1. the aqueous conversion of [Ru(NH2OH)2(H2O)4]³⁺ (octahedral, doublet, ligand bound by 1 O on N and 1 amine N, protonated at O on N and amine N) to [Ru(NH2OH)2(H2O)4]³⁺ (octahedral, doublet, ligand bound by 2 O on N, protonated at amine N ×2), ligand, in any protonation state: hydroxylamine: ωB97M-V/SMD//B3LYP-D4 with no outer waters (remark: not checked against measurements) standard Gibbs free energy change at 25 °C 3.8 kJ mol⁻¹
2. aqueous conversion of [Sb(NO3)(OH)2(H2O)2] (distorted square pyramidal, singlet, ligand bound by 1 O) to [Sb(NO3)(OH)2(H2O)] (seesaw, singlet, ligand bound by 1 O), balanced by liquid water; ligand, in any protonation state: nitrate: r2SCAN-D4/SMD//B3LYP-D4 with no outer waters (remark: not checked against measurements) standard Gibbs free energy change at 25 °C -21.0 kJ mol⁻¹
3. aqueous conversion of [La(C2O4)(H2O)7]⁺ (capped square antiprismatic, singlet, ligand bound by 2 carboxyl O) to [La(C2O4)(H2O)6]⁺ (dodecahedral, singlet, ligand bound by 2 carboxyl O), balanced by liquid water; ligand, in any protonation state: oxalate: r2SCAN-D4/SMD//B3LYP-D4 with no outer waters (remark: not checked against measurements) standard Gibbs free energy change at 25 °C 2.1 kJ mol⁻¹
4. aqueous conversion of [Ce(H3SiO4)(OH)(H2O)6]⁺ (square antiprismatic, doublet, ligand bound by 1 O, protonated at O ×3) to [Ce(H3SiO4)(OH)(H2O)5]⁺ (capped trigonal prismatic, doublet, ligand bound by 1 O, protonated at O ×3), balanced by liquid water; ligand, in any protonation state: silicate: r2SCAN-D4/SMD//B3LYP-D4 with no outer waters (remark: not checked against measurements; Ce's f orbital was held fixed, which can move it by several kJ/mol) standard Gibbs free energy change at 25 °C 9.3 kJ mol⁻¹
5. aqueous conversion of [In(H2P2O7)(H2O)5]⁺ (octahedral, singlet, ligand bound by 1 phosphoryl O, protonated at phosphoryl O ×2) to [In(H2P2O7)(H2O)4]⁺ (octahedral, singlet, ligand bound by 2 phosphoryl O, protonated at phosphoryl O ×2), balanced by liquid water; ligand, in any protonation state: pyrophosphate: ωB97M-V/SMD//B3LYP-D4 with 12 explicit outer waters and a learned potential's vibrations (remark: not checked against measurements; unsure by about 10 kJ/mol) standard Gibbs free energy change at 25 °C 6.0 kJ mol⁻¹
6. the aqueous conversion of [VF3(H2O)3]⁻ (octahedral, quartet) to [VF3(H2O)2]⁻ (square pyramidal, quartet), balanced by liquid water: r2SCAN-D4/SMD//B3LYP-D4 with no outer waters (remark: not checked against measurements) standard Gibbs free energy change at 25 °C 15.3 kJ mol⁻¹
7. aqueous conversion of [CoF(OH)(H2O)4]⁺ (octahedral, singlet) to [CoF(OH)(H2O)4]⁺ (octahedral, quintet): ωB97M-V/SMD//B3LYP-D4 with no outer waters (remark: not checked against measurements) standard Gibbs free energy change at 25 °C 2.9 kJ mol⁻¹
8. aqueous conversion of [Ga(N2H5)(OH)(H2O)4]³⁺ (octahedral, singlet, ligand bound by 1 amine N, protonated at amine N) to [Ga(N2H4)(H2O)5]³⁺ (octahedral, singlet, ligand bound by 1 amine N), balanced by liquid water; ligand, in any protonation state: hydrazine: LC-ωPBE-D3(BJ)/SMD//B3LYP-D4 with no outer waters (remark: not checked against measurements) standard Gibbs free energy change at 25 °C 6.5 kJ mol⁻¹
9. aqueous conversion of [Y(C2H3O2)(H2O)6]²⁺ (dodecahedral, singlet, ligand bound by 2 carboxyl O) to [Y(C2H3O2)(H2O)8]²⁺ (tricapped trigonal prismatic, singlet, ligand bound by 1 carboxyl O), balanced by liquid water; ligand, in any protonation state: acetate: ωB97M-V/SMD//B3LYP-D4 with no outer waters (remark: not checked against measurements) standard Gibbs free energy change at 25 °C 18.6 kJ mol⁻¹
10. aqueous conversion of [Co(C3H4N2)(OH)(H2O)4]²⁺ (octahedral, singlet, ligand bound by 1 ring N, protonated at ring N) to [Co(C3H3N2)(H2O)5]²⁺ (octahedral, quintet, ligand bound by 1 ring N), balanced by liquid water; ligand, in any protonation state: pyrazole: LC-ωPBE-D3(BJ)/SMD//B3LYP-D4 with no outer waters (remark: not checked against measurements) standard Gibbs free energy change at 25 °C 24.5 kJ mol⁻¹
11. aqueous conversion of C6H8NO6⁻ (singlet, protonated at amine N and carboxyl O) to C6H8NO6⁻ (singlet, closed by a hydrogen bond from an acidic OH to another of its oxygens, protonated at carboxyl O ×2), ligand, in any protonation state: nitrilotriacetate: r2SCAN-D4/SMD//B3LYP-D4 with no outer waters (remark: not checked against measurements) standard Gibbs free energy change at 25 °C 0.1 kJ mol⁻¹
12. aqueous conversion of [Co(C2H3N3)(H2O)5]²⁺ (octahedral, quartet, ligand bound by 1 ring N, protonated at ring N) to [Co(C2H3N3)(H2O)4]²⁺ (trigonal bipyramidal, quartet, ligand bound by 1 ring N, protonated at ring N), balanced by liquid water; ligand, in any protonation state: 1,2,3-triazole: LC-ωPBE-D3(BJ)/SMD//B3LYP-D4 with no outer waters (remark: not checked against measurements) standard Gibbs free energy change at 25 °C 14.4 kJ mol⁻¹
13. aqueous conversion of [Co(C5H7O2)(OH)(H2O)3] (octahedral, quartet, ligand bound by 2 carbonyl O) to [Co(C5H7O2)(OH)(H2O)2] (trigonal bipyramidal, quartet, ligand bound by 2 carbonyl O), balanced by liquid water; ligand, in any protonation state: acetylacetonate: ωB97M-V/SMD//B3LYP-D4 with 12 explicit outer waters and a learned potential's vibrations (remark: not checked against measurements; unsure by about 10 kJ/mol) standard Gibbs free energy change at 25 °C 20.0 kJ mol⁻¹
14. the aqueous conversion of [Ca(C6H5O7)(H2O)5]⁻ (dodecahedral, singlet, ligand bound by 1 alcohol OH and 2 carboxyl O, protonated at coordinated alcohol O) to [Ca(C6H5O7)(H2O)4]⁻ (capped octahedral, singlet, ligand bound by 1 alcohol OH and 2 carboxyl O, protonated at coordinated alcohol O), balanced by liquid water; ligand, in any protonation state: citrate: r2SCAN-D4/SMD//B3LYP-D4 with no outer waters (remark: not checked against measurements) standard Gibbs free energy change at 25 °C -0.3 kJ mol⁻¹
15. the aqueous conversion of [Y(C2H5O7P2)(OH)(H2O)6]⁻ (dodecahedral, singlet, ligand bound by 1 phosphoryl O, protonated at alcohol O and phosphoryl O) to [Y(C2H5O7P2)(OH)(H2O)5]⁻ (square antiprismatic, singlet, ligand bound by 2 phosphoryl O, protonated at alcohol O and phosphoryl O), balanced by liquid water; ligand, in any protonation state: 1-hydroxyethane-1,1-diphosphonate: LC-ωPBE-D3(BJ)/SMD//B3LYP-D4 with no outer waters (remark: not checked against measurements) standard Gibbs free energy change at 25 °C -13.4 kJ mol⁻¹
16. aqueous conversion of [Zn(C8H4O4)(H2O)5] (octahedral, singlet, ligand bound by 1 carboxyl O) to [Zn(C8H4O4)(H2O)4] (trigonal bipyramidal, singlet, ligand bound by 1 carboxyl O), balanced by liquid water; ligand, in any protonation state: phthalate: LC-ωPBE-D3(BJ)/SMD//B3LYP-D4 with no outer waters (remark: not checked against measurements) standard Gibbs free energy change at 25 °C 3.8 kJ mol⁻¹
17. aqueous conversion of [Ga(C3H2O4)2(H2O)2]⁻ (octahedral, singlet, ligand bound by 4 carboxyl O) to [Ga(C3H2O4)2(H2O)]⁻ (trigonal bipyramidal, singlet, ligand bound by 4 carboxyl O), balanced by liquid water; ligand, in any protonation state: malonate: PBE0-D3(BJ)/SMD//B3LYP-D4 with no outer waters (remark: not checked against measurements) standard Gibbs free energy change at 25 °C 9.6 kJ mol⁻¹
18. aqueous conversion of [In(NH3)(OH)(H2O)4]²⁺ (octahedral, singlet) to [In(NH3)(OH)(H2O)5]²⁺ (pentagonal bipyramidal, singlet), liquid water as the balancing species: LC-ωPBE-D3(BJ)/SMD//B3LYP-D4 with no outer waters (remark: not checked against measurements) standard Gibbs free energy change at 25 °C 19.3 kJ mol⁻¹
19. aqueous conversion of [Ti(NH3)(OH)4] (trigonal bipyramidal, singlet) to [Ti(NH3)(OH)4(H2O)] (octahedral, singlet), liquid water as the balancing species: ωB97M-V/SMD//B3LYP-D4 with 12 explicit outer waters and a learned potential's vibrations (remark: not checked against measurements; unsure by about 10 kJ/mol) standard Gibbs free energy change at 25 °C 2.0 kJ mol⁻¹
20. aqueous conversion of [CoF3(OH)(H2O)2]⁻ (octahedral, singlet) to [CoF3(OH)(H2O)]⁻ (trigonal bipyramidal, quintet), liquid water as the balancing species: ωB97M-V/SMD//B3LYP-D4 with no outer waters (remark: not checked against measurements; a species may have a lower form) standard Gibbs free energy change at 25 °C -18.9 kJ mol⁻¹
21. the aqueous conversion of [Ta(O2)2(OH)3]²⁻ (distorted pentagonal bipyramidal, singlet, ligand bound by 4 O) to [TaO(O2)2(OH)]²⁻ (pentagonal pyramidal, singlet, ligand bound by 4 O), balanced by liquid water; ligand, in any protonation state: peroxide: ωB97M-V/SMD//B3LYP-D4 with no outer waters (remark: not checked against measurements) standard Gibbs free energy change at 25 °C 12.0 kJ mol⁻¹
22. aqueous conversion of [Fe(NO3)3(H2O)2] (pentagonal bipyramidal, sextet, ligand bound by 5 O) to [Fe(NO3)3(H2O)2] (dodecahedral, sextet, ligand bound by 6 O), ligand, in any protonation state: nitrate: LC-ωPBE-D3(BJ)/SMD//B3LYP-D4 with no outer waters (remark: not checked against measurements) standard Gibbs free energy change at 25 °C 5.4 kJ mol⁻¹
23. aqueous conversion of [Mg(C2H4NO2)(H2O)4]⁺ (octahedral, singlet, ligand bound by 1 amine N and 1 carboxyl O) to [Mg(C2H4NO2)(H2O)3]⁺ (trigonal bipyramidal, singlet, ligand bound by 1 amine N and 1 carboxyl O), balanced by liquid water; ligand, in any protonation state: glycinate: r2SCAN-D4/SMD//B3LYP-D4 with no outer waters (remark: not checked against measurements) standard Gibbs free energy change at 25 °C 15.5 kJ mol⁻¹
24. the aqueous conversion of [Zn(C4H4O6)(OH)(H2O)3]⁻ (distorted trigonal bipyramidal, singlet, ligand bound by 1 carboxyl O, protonated at alcohol O ×2) to [Zn(C4H4O6)(OH)(H2O)]⁻ (trigonal bipyramidal, singlet, ligand bound by 1 alcohol OH and 2 carboxyl O, protonated at alcohol O and coordinated alcohol O), balanced by liquid water; ligand, in any protonation state: L-tartrate: LC-ωPBE-D3(BJ)/SMD//B3LYP-D4 with no outer waters (remark: not checked against measurements) standard Gibbs free energy change at 25 °C -27.4 kJ mol⁻¹